Calculated properties

According to r2SCAN, ReTiO₄ in Cmmm has a total magnetic moment per atom of 0.00 μ_B/atom.

According to the learned potential PET-MAD, at its own relaxed structure and not DFT's, RhYS₃ in Pnma has a MLIP-relaxed volume of 18.13 Å^3/atom, a ML-potential energy of formation for structures optimised with the same potential of -1.502 eV atom⁻¹ and a ML-potential decomposition energy (negative if stable, all structures relaxed with the same potential) of 22 meV/atom.

According to r²SCAN+U, RuNi₂Li₃O₆ in Fddd has a V/N of 9.0 Å^3/atom.

At the r2SCAN level, a (022̄1)-oriented surface of AlMn₃Y₂ in R3̄m shows a surface formation energy of 1.42 J m-2.